Computed values

[r2SCAN] amorphous SiO2 with one OH group to six Si, containing one interstitial La atom, defect charge +1, ensemble average over cells (remark: the glass is a bond-switching model; a saddle is unconfirmed): strain energy of the glass (at the transition state of migration) = 9.04 eV